Computed values

formula & space group & case & functional & remark & result \\
\hline
HfSi$_2$C$_3$ & No. 25 & - & TPSSh & - & calculated smallest direct gap 1.618 eV \\
SrCa5O6 & C2/m & -1.5% biaxial strain in the (001) plane & GW (G0W0@PBEsol) & - & calculated band gap 5.64 eV \\
K$_4$AuCl$_3$ & No. 221 & - & hybrid DFT (HSE06) & - & calculated smallest direct gap 4.695 eV \\
ScTi$_2$PtN & No. 140 & - & DFT (PBEsol) & without LO-TO splitting & top optical phonon 563 cm-1 \\
Ti$_3$SO$_5$ & No. 157 & - & HSE06+D3 & without LO-TO splitting & top optical phonon 652 cm-1 \\
anatase-type zirconium oxide & No. 141 & - & rigid-ion Morse (force field) & - & energy relative to the P21/c structure 43.11 meV/atom \\
orthorhombic perovskite yttrium indate & - & -1.6% equibiaxial strain in (010) & optB88-vdW & - & calculated smallest direct gap 2.919 eV \\
Mg$_2$CdSc$_6$In$_3$ & No. 12 & - & SOGGA11 & - & volume 23.9 Å³/atom \\